Relaxed structures from a DFT study of O on C's site at the C core of the Lomer edge dislocation in SiC (F-43m)

They can include metastable forms and reference structures, such as a clean host or a free molecule. Learned potentials proposed many of the starting structures, and made any amorphous part.

The defect in the dipole's cell (C279OSi280), relaxed in r2SCAN:
560
Lattice="15.3561 -15.482 -1.5404 15.3562 15.482 1.5401 0 0 12.3218" pbc="T T T"
Si 15.319 -13.817 0
C 16.972 -12.721 0
C 13.922 -12.647 0
Si 15.75 -9.392 0
Si 18.829 -9.437 0
Si 12.739 -9.318 0
Si 9.726 -9.215 0.001
C 14.278 -8.26 0
C 17.314 -8.297 0.001
C 20.431 -8.349 -0.001
C 8.183 -8.202 0.001
C 11.267 -8.212 0.001
Si 6.647 -5.164 0
Si 9.723 -5.164 0
Si 12.733 -5.071 0
Si 15.735 -4.976 0.005
Si 18.828 -4.941 0.003
Si 21.982 -4.873 0.005
Si 25.128 -4.887 -0.002
C 8.185 -4.179 0
C 5.178 -4.061 0
C 11.194 -4.06 0
C 14.161 -3.901 0.001
C 17.221 -3.836 0.011
C 20.337 -3.786 0.004
C 26.758 -3.798 -0.002
C 23.571 -3.705 0.007
Si 7.034 -1.04 0
Si 9.332 -1.04 0
Si 4.177 -0.677 0
Si 12.185 -0.675 0
Si 1.128 -0.581 0
Si 15.231 -0.576 -0.002
Si 18.333 -0.501 0
Si 28.738 -0.515 0.001
Si 21.567 -0.4 0.011
Si 25.554 -0.375 0
C 15.077 -14.902 1.54
Si 14.078 -11.561 1.54
Si 17.126 -11.628 1.54
C 18.761 -10.556 1.54
C 15.667 -10.484 1.54
C 12.679 -10.372 1.54
Si 8.185 -7.188 1.54
Si 11.271 -7.189 1.54
Si 14.289 -7.191 1.541
Si 17.328 -7.185 1.542
Si 20.438 -7.198 1.539
Si 23.547 -7.206 1.539
C 6.639 -6.18 1.54
C 9.731 -6.18 1.54
C 12.776 -6.118 1.541
C 15.789 -6.073 1.541
C 18.868 -6.066 1.542
C 21.989 -6.039 1.538
Si 8.185 -3.176 1.54
Si 5.249 -3.018 1.54
Si 11.12 -3.017 1.54
Si 14.033 -2.818 1.54
Si 20.278 -2.653 1.543
Si 26.852 -2.67 1.536
C 6.77 -2.05 1.54
C 9.6 -2.049 1.54
C 3.931 -1.759 1.541
C 12.438 -1.755 1.541
C 15.453 -1.658 1.542
C 21.807 -1.551 1.475
C 28.543 -1.611 1.542
C 25.359 -1.486 1.528
Si 6.233 1.437 1.54
Si 10.124 1.438 1.54
Si 3.05 1.601 1.54
Si 13.3 1.605 1.538
Si 16.366 1.681 1.531
Si 19.333 1.849 1.485
Si 27.657 1.759 1.541
Si 24.847 2.091 1.534
C 8.184 2.41 1.54
C 4.78 2.658 1.54
C 11.581 2.658 1.54
C 14.736 2.768 1.539
C 17.758 2.865 1.533
C 26.395 3.054 1.534
C 23.523 3.297 1.544
Si 6.621 5.949 1.54
Si 9.748 5.949 1.539
Si 12.894 6.043 1.539
Si 15.97 6.096 1.537
Si 18.989 6.164 1.539
Si 21.999 6.268 1.542
C 8.186 7.111 1.539
C 11.298 7.127 1.538
C 14.41 7.181 1.539
C 17.451 7.215 1.54
C 20.459 7.269 1.541
Si 18.996 10.409 1.54
Si 12.913 10.532 1.54
Si 16 10.493 1.54
C 14.521 11.621 1.54
C 17.569 11.574 1.54
Si 17.096 -2.733 1.554
Si 23.595 -2.534 1.589
C 18.566 -1.545 1.572
Si 22.258 2.023 1.552
C 20.689 3 1.574
Si 15.319 -13.817 3.08
C 16.972 -12.721 3.081
C 13.922 -12.647 3.081
Si 15.75 -9.393 3.081
Si 18.83 -9.437 3.081
Si 12.739 -9.318 3.081
Si 9.726 -9.216 3.08
C 14.278 -8.26 3.081
C 17.315 -8.298 3.081
C 20.432 -8.349 3.081
C 8.183 -8.202 3.08
C 11.267 -8.212 3.08
Si 6.648 -5.164 3.081
Si 9.723 -5.164 3.081
Si 12.733 -5.071 3.081
Si 15.734 -4.98 3.081
Si 18.831 -4.938 3.081
Si 21.99 -4.892 3.081
Si 25.127 -4.905 3.081
C 8.185 -4.179 3.081
C 5.178 -4.061 3.081
C 11.194 -4.06 3.081
C 14.161 -3.902 3.081
C 17.219 -3.845 3.081
C 20.349 -3.778 3.081
C 23.57 -3.76 3.08
C 26.757 -3.795 3.081
Si 7.034 -1.041 3.081
Si 9.33 -1.041 3.081
Si 22.371 -0.792 3.081
Si 4.178 -0.676 3.081
Si 12.178 -0.675 3.081
Si 1.131 -0.581 3.081
Si 15.206 -0.574 3.081
Si 18.243 -0.478 3.081
Si 28.745 -0.514 3.08
Si 25.549 -0.382 3.08
C 5.897 0.378 3.081
C 10.464 0.38 3.081
C 2.803 0.517 3.081
C 13.551 0.524 3.081
C 16.611 0.6 3.081
C 27.346 0.678 3.08
O 19.34 0.929 3.081
C 22.785 1.014 3.081
C 24.433 1.104 3.08
Si 8.182 3.581 3.08
Si 4.907 3.765 3.081
Si 11.454 3.766 3.08
Si 14.585 3.861 3.081
Si 17.623 3.95 3.081
Si 20.603 4.098 3.081
Si 26.481 4.098 3.08
Si 23.537 4.268 3.081
C 6.594 4.786 3.08
C 9.772 4.786 3.08
C 12.959 4.925 3.08
C 16.045 5.006 3.08
C 19.046 5.103 3.081
C 22.007 5.258 3.081
C 25.066 5.258 3.08
Si 11.297 8.277 3.078
Si 14.402 8.293 3.081
Si 17.442 8.286 3.08
Si 20.457 8.293 3.08
C 9.754 9.434 3.075
C 12.866 9.406 3.08
C 15.944 9.398 3.08
C 18.953 9.361 3.08
Si 14.643 12.724 3.082
Si 17.693 12.66 3.081
C 16.273 13.813 3.081
C 15.072 -14.903 4.621
Si 14.077 -11.561 4.621
Si 17.125 -11.628 4.621
C 18.761 -10.556 4.621
C 15.666 -10.485 4.621
C 12.68 -10.371 4.623
Si 8.185 -7.189 4.62
Si 11.27 -7.19 4.62
Si 14.289 -7.191 4.621
Si 17.328 -7.185 4.62
Si 20.438 -7.198 4.622
Si 23.547 -7.206 4.622
C 6.639 -6.18 4.621
C 9.731 -6.18 4.621
C 12.775 -6.118 4.621
C 15.789 -6.073 4.62
C 18.868 -6.066 4.619
C 21.989 -6.039 4.623
Si 8.185 -3.176 4.621
Si 5.25 -3.018 4.621
Si 11.119 -3.018 4.621
Si 14.033 -2.818 4.621
Si 17.096 -2.733 4.607
Si 20.278 -2.653 4.619
Si 26.852 -2.67 4.625
Si 23.595 -2.533 4.572
C 6.77 -2.05 4.621
C 9.6 -2.049 4.621
C 3.931 -1.759 4.621
C 12.437 -1.756 4.62
C 15.453 -1.658 4.619
C 28.543 -1.611 4.619
C 18.566 -1.545 4.59
C 25.359 -1.485 4.633
Si 6.233 1.437 4.621
Si 10.124 1.438 4.621
Si 3.05 1.601 4.621
Si 13.3 1.605 4.623
Si 16.366 1.681 4.63
Si 27.657 1.759 4.62
Si 22.258 2.023 4.61
Si 24.847 2.091 4.627
C 8.184 2.411 4.621
C 4.78 2.658 4.621
C 11.581 2.659 4.621
C 14.735 2.768 4.622
C 17.758 2.865 4.628
C 20.689 3 4.587
C 26.394 3.054 4.626
C 23.523 3.297 4.617
Si 6.621 5.95 4.621
Si 9.749 5.949 4.621
Si 12.894 6.044 4.622
Si 15.97 6.096 4.624
Si 18.989 6.164 4.622
Si 21.999 6.268 4.619
C 8.187 7.111 4.621
C 11.298 7.128 4.621
C 14.411 7.181 4.622
C 17.451 7.215 4.621
C 20.459 7.269 4.62
Si 18.996 10.409 4.621
Si 12.913 10.534 4.621
Si 16.001 10.493 4.621
C 14.522 11.62 4.621
C 17.569 11.574 4.621
C 21.807 -1.55 4.687
Si 19.333 1.849 4.676
Si 21.567 -0.401 6.15
C 19.726 0.695 6.115
Si 15.316 -13.818 6.161
C 16.97 -12.721 6.161
C 13.919 -12.649 6.162
Si 15.75 -9.392 6.161
Si 18.829 -9.437 6.161
Si 12.739 -9.318 6.162
Si 9.725 -9.216 6.159
C 14.278 -8.259 6.161
C 17.314 -8.297 6.161
C 20.431 -8.349 6.162
C 8.182 -8.205 6.159
C 11.266 -8.212 6.16
Si 6.648 -5.165 6.162
Si 9.723 -5.165 6.162
Si 12.732 -5.072 6.161
Si 15.735 -4.975 6.156
Si 18.828 -4.941 6.158
Si 21.982 -4.873 6.156
Si 25.128 -4.886 6.163
C 8.185 -4.179 6.162
C 5.178 -4.061 6.162
C 11.193 -4.06 6.161
C 14.161 -3.902 6.16
C 17.221 -3.836 6.15
C 20.337 -3.786 6.157
C 26.758 -3.798 6.163
C 23.571 -3.705 6.154
Si 7.034 -1.04 6.161
Si 9.332 -1.04 6.161
Si 4.177 -0.677 6.161
Si 12.185 -0.675 6.162
Si 1.128 -0.581 6.161
Si 15.231 -0.576 6.163
Si 18.333 -0.501 6.161
Si 28.738 -0.515 6.16
Si 25.554 -0.375 6.161
C 5.897 0.378 6.161
C 10.468 0.379 6.161
C 2.801 0.517 6.161
C 13.561 0.521 6.161
C 16.641 0.59 6.16
C 27.335 0.678 6.162
C 22.724 1.047 6.163
C 24.368 1.057 6.158
Si 8.183 3.581 6.162
Si 4.907 3.765 6.161
Si 11.456 3.766 6.162
Si 14.588 3.86 6.166
Si 17.628 3.942 6.177
Si 20.604 4.081 6.156
Si 26.483 4.1 6.164
Si 23.539 4.27 6.156
C 6.595 4.786 6.161
C 9.773 4.785 6.162
C 12.961 4.925 6.162
C 16.048 5.004 6.165
C 19.05 5.098 6.156
C 22.005 5.251 6.153
C 25.067 5.259 6.158
Si 11.297 8.277 6.164
Si 14.403 8.293 6.162
Si 17.443 8.286 6.162
Si 20.458 8.292 6.161
C 9.754 9.434 6.166
C 12.866 9.406 6.162
C 15.945 9.398 6.162
C 18.954 9.36 6.161
Si 14.643 12.724 6.16
Si 17.693 12.66 6.161
C 16.273 13.813 6.161
C 15.069 -14.904 7.701
Si 14.077 -11.562 7.701
Si 17.124 -11.628 7.701
C 18.76 -10.556 7.702
C 15.666 -10.484 7.701
C 12.678 -10.373 7.702
Si 8.183 -7.192 7.701
Si 11.269 -7.191 7.701
Si 14.29 -7.189 7.7
Si 17.327 -7.185 7.701
Si 20.437 -7.196 7.7
Si 23.545 -7.204 7.702
C 6.639 -6.182 7.701
C 9.729 -6.183 7.701
C 12.774 -6.118 7.701
C 15.79 -6.07 7.698
C 18.865 -6.066 7.7
C 21.989 -6.031 7.701
Si 8.184 -3.176 7.701
Si 5.249 -3.018 7.701
Si 11.12 -3.017 7.701
Si 14.034 -2.818 7.701
Si 17.092 -2.747 7.699
Si 20.258 -2.664 7.695
Si 26.835 -2.67 7.699
Si 23.558 -2.55 7.691
C 6.769 -2.05 7.702
C 9.6 -2.049 7.701
C 3.929 -1.759 7.701
C 12.438 -1.756 7.701
C 15.456 -1.663 7.701
C 18.553 -1.597 7.695
C 28.532 -1.611 7.701
C 21.768 -1.483 7.705
C 25.322 -1.484 7.702
Si 6.232 1.437 7.701
Si 10.13 1.438 7.702
Si 3.048 1.6 7.702
Si 13.313 1.603 7.702
Si 16.399 1.671 7.705
Si 19.421 1.769 7.697
Si 27.653 1.758 7.701
Si 22.254 2.069 7.7
Si 24.834 2.076 7.7
C 8.184 2.411 7.702
C 4.779 2.658 7.701
C 11.586 2.658 7.702
C 14.75 2.763 7.702
C 17.799 2.838 7.702
C 20.699 3.039 7.697
C 26.386 3.045 7.701
C 23.539 3.31 7.699
Si 6.621 5.949 7.702
Si 9.749 5.948 7.703
Si 12.896 6.043 7.703
Si 15.973 6.094 7.705
Si 18.993 6.159 7.701
Si 21.998 6.262 7.698
C 8.187 7.111 7.703
C 11.299 7.127 7.703
C 14.412 7.181 7.703
C 17.454 7.213 7.701
C 20.46 7.267 7.7
Si 18.997 10.408 7.702
Si 12.913 10.532 7.702
Si 16.001 10.493 7.702
C 14.521 11.621 7.701
C 17.569 11.574 7.702
Si 15.316 -13.818 9.242
C 16.97 -12.721 9.241
C 13.919 -12.649 9.241
Si 15.75 -9.392 9.241
Si 18.829 -9.436 9.241
Si 12.74 -9.317 9.241
Si 9.726 -9.216 9.243
C 14.279 -8.257 9.241
C 17.314 -8.297 9.241
C 20.431 -8.347 9.241
C 8.182 -8.205 9.244
C 11.266 -8.212 9.242
Si 6.647 -5.165 9.241
Si 9.722 -5.165 9.241
Si 12.732 -5.072 9.241
Si 15.732 -4.98 9.242
Si 18.822 -4.941 9.241
Si 21.971 -4.877 9.241
Si 25.123 -4.885 9.241
C 8.185 -4.179 9.241
C 5.177 -4.061 9.241
C 11.192 -4.06 9.241
C 14.16 -3.902 9.241
C 17.213 -3.847 9.241
C 20.336 -3.784 9.241
C 26.751 -3.793 9.241
C 23.548 -3.695 9.241
Si 7.034 -1.04 9.242
Si 9.332 -1.04 9.242
Si 4.176 -0.677 9.242
Si 12.188 -0.675 9.241
Si 1.126 -0.582 9.242
Si 15.238 -0.577 9.241
Si 18.345 -0.509 9.241
Si 28.734 -0.516 9.241
Si 21.557 -0.378 9.241
Si 25.539 -0.373 9.241
C 5.896 0.378 9.242
C 10.47 0.378 9.242
C 2.799 0.516 9.242
C 13.566 0.519 9.241
C 16.652 0.584 9.241
C 19.749 0.678 9.241
C 27.33 0.674 9.241
C 22.725 1.06 9.241
C 24.363 1.062 9.241
Si 8.183 3.581 9.242
Si 4.906 3.765 9.242
Si 11.459 3.765 9.242
Si 14.596 3.856 9.242
Si 17.645 3.925 9.242
Si 20.607 4.092 9.242
Si 26.479 4.096 9.242
Si 23.542 4.275 9.241
C 6.594 4.786 9.242
C 9.774 4.785 9.242
C 12.965 4.922 9.242
C 16.058 4.997 9.242
C 19.052 5.102 9.242
C 22.011 5.258 9.242
C 25.07 5.262 9.241
Si 11.295 8.278 9.243
Si 14.402 8.293 9.242
Si 17.444 8.284 9.242
Si 20.458 8.29 9.242
C 9.749 9.44 9.244
C 12.865 9.406 9.242
C 15.945 9.397 9.242
C 18.955 9.359 9.242
Si 14.637 12.724 9.241
Si 17.69 12.661 9.241
C 16.269 13.812 9.241
C 15.072 -14.903 10.782
Si 14.077 -11.561 10.781
Si 17.125 -11.628 10.781
C 18.76 -10.556 10.781
C 15.666 -10.484 10.781
C 12.68 -10.37 10.78
Si 8.185 -7.189 10.782
Si 11.27 -7.19 10.782
Si 14.289 -7.19 10.783
Si 17.327 -7.185 10.782
Si 20.437 -7.196 10.783
Si 23.545 -7.204 10.781
C 6.639 -6.18 10.782
C 9.731 -6.18 10.782
C 12.775 -6.118 10.782
C 15.79 -6.07 10.785
C 18.865 -6.066 10.783
C 21.989 -6.031 10.782
Si 8.184 -3.176 10.782
Si 5.249 -3.018 10.782
Si 11.12 -3.017 10.781
Si 14.034 -2.818 10.782
Si 17.092 -2.747 10.784
Si 20.258 -2.664 10.788
Si 26.835 -2.67 10.784
Si 23.558 -2.55 10.792
C 6.769 -2.05 10.782
C 9.6 -2.049 10.782
C 3.929 -1.759 10.782
C 12.438 -1.756 10.782
C 15.456 -1.663 10.782
C 18.553 -1.597 10.788
C 28.532 -1.611 10.782
C 21.768 -1.483 10.778
C 25.322 -1.484 10.781
Si 6.232 1.437 10.782
Si 10.13 1.438 10.781
Si 3.048 1.6 10.782
Si 13.313 1.603 10.781
Si 16.399 1.671 10.778
Si 19.421 1.769 10.786
Si 27.653 1.758 10.782
Si 22.254 2.069 10.783
Si 24.834 2.076 10.783
C 8.184 2.41 10.782
C 4.779 2.658 10.782
C 11.586 2.657 10.782
C 14.75 2.762 10.781
C 17.799 2.838 10.781
C 20.699 3.039 10.786
C 26.386 3.045 10.781
C 23.539 3.31 10.784
Si 9.749 5.948 10.781
Si 6.62 5.95 10.782
Si 12.896 6.043 10.781
Si 15.973 6.093 10.778
Si 18.993 6.159 10.782
Si 21.998 6.262 10.785
C 8.186 7.112 10.782
C 11.299 7.127 10.781
C 14.412 7.18 10.78
C 17.454 7.213 10.782
C 20.46 7.267 10.783
Si 18.996 10.408 10.781
Si 12.91 10.534 10.782
Si 15.999 10.493 10.781
C 14.518 11.621 10.782
C 17.568 11.574 10.782
C 5.896 0.378 12.322
C 10.468 0.379 12.322
C 2.8 0.517 12.322
C 13.562 0.521 12.322
C 16.642 0.59 12.323
C 27.335 0.678 12.321
C 22.724 1.047 12.32
C 24.368 1.057 12.325
Si 8.183 3.581 12.321
Si 4.906 3.765 12.322
Si 11.456 3.765 12.321
Si 14.589 3.859 12.317
Si 17.628 3.941 12.306
Si 20.604 4.081 12.327
Si 26.483 4.1 12.319
Si 23.539 4.27 12.327
C 6.594 4.786 12.322
C 9.773 4.785 12.321
C 12.962 4.924 12.321
C 16.048 5.004 12.318
C 19.05 5.098 12.327
C 22.005 5.252 12.33
C 25.067 5.259 12.325
Si 11.295 8.278 12.32
Si 14.402 8.292 12.32
Si 17.442 8.286 12.321
Si 20.458 8.292 12.322
C 9.749 9.44 12.319
C 12.865 9.406 12.321
C 15.944 9.398 12.321
C 18.953 9.36 12.322
Si 14.637 12.724 12.322
Si 17.69 12.661 12.322
C 16.269 13.812 12.322
C 19.726 0.695 12.368
